Calculated properties

Calculations on ordered BiSb₀.₅As₁.₅ (Pmmn, no. 59) with r2SCAN+rVV10 yield a mean atoms-in-molecules (AIM) basin volume for Bi of 26.3 Å^3, a mean atoms-in-molecules (AIM) basin volume for Sb of 25.0 Å^3 and a mean atoms-in-molecules (AIM) basin volume for As of 26.1 Å^3.
Calculations on CaKHF₂ (P4/mmm, no. 123) with r2SCAN yield a mean atoms-in-molecules (AIM) basin volume for K of 22.1 Å^3, a mean atoms-in-molecules (AIM) basin volume for Ca of 12.1 Å^3, a mean atoms-in-molecules (AIM) basin volume for H of 16.2 Å^3 and a mean atoms-in-molecules (AIM) basin volume for F of 17.9 Å^3.
Calculations on YTl₉Se₆ (I4/m, no. 87) with r2SCAN+rVV10 yield a mean atoms-in-molecules (AIM) basin volume for Tl of 28.2 Å^3, a mean atoms-in-molecules (AIM) basin volume for Y of 15.2 Å^3 and a mean atoms-in-molecules (AIM) basin volume for Se of 31.6 Å^3.
Calculations on NaLiMnO3 (C2/m) with r2SCAN+U yield a mean atoms-in-molecules (AIM) basin volume for Na of 7.0 Å^3, a mean atoms-in-molecules (AIM) basin volume for Li of 3.0 Å^3, a mean atoms-in-molecules (AIM) basin volume for Mn of 6.7 Å^3 and a mean atoms-in-molecules (AIM) basin volume for O of 13.0 Å^3.